At the DD-r2SCAN level, N_Al in wurtzite aluminium nitride (P6_3mc, hexagonal) (net spin 0 μB at charge 0 and 1 μB at charge -1, in a metastable form at charge -1) (remark: a lower electronic state was found; such values missed their lab check) shows a spectral width of the emission at T = 0 K (e⁻ capture, initial q = 0) of 0.51 eV and a photoluminescence linewidth at 0 K for recombination of a valence-band hole with the defect in charge state -1 of 0.43 eV.

According to ωB97X-D3(BJ), gaseous FeCpH(CO)2⁻ (doublet, anion of: dicarbonyl(cyclopentadienyl)hydridoiron) has a zero-point energy EZP of 2.863 eV.

At the r2SCAN+rVV10 level, the ligand transfer F* + Hhfac → hfac* + HF, which hands hfac to a top Hf atom (originally bonded to 6 F) on amorphous HfF4 (1.39 nm² cell) (remark: one site of one small amorphous model) shows a ZPE contribution to the adsorption energy of the unreacted adsorbed state of 0.01 eV.

According to r2SCAN+rVV10, the reaction N-H* + AlMe3 → N-AlMe2* + CH4 (first ligand exchange) on Si(100)-2×1 saturated with coadsorbed NH2 and H (one pair per dimer, all NH2 on one side of the row) (1.18 nm² cell) has a length of the newly formed Al–N bond in the product of 1.79 Å.